Simulation summary

At the hybrid DFT (HSE06) level, MgNY$_3$ in Pmmm shows a computed energy gap of 0.00 eV.
According to HSEsol+SOC, rutile O$_2$W in P4$_2$/mnm ((100) plane strained biaxially by +1%, remaining dimensions unchanged) has a computed energy gap of 0.00 eV.
According to TPSSh, Br$_3$Sb in P-1 (at 4 GPa) has a computed energy gap of 2.54 eV.
According to HSE12s, IrMgPtTi in F-43m has a computed energy gap of 0.00 eV.
At the hybrid DFT (HSE06) level, La$_2$NbO$_8$Ta in Cm shows a computed energy gap of 4.50 eV.
At the DFT-PBEsol level, AgAuIn$_2$S$_4$ in I-4 shows a computed energy gap of 0.00 eV.
According to r²SCAN+rVV10+SOC, NiSiTa in P-62m has a computed energy gap of 0.00 eV.
According to HISS, Mo$_3$TaTi in Fmm2 has a computed energy gap of 0.00 eV.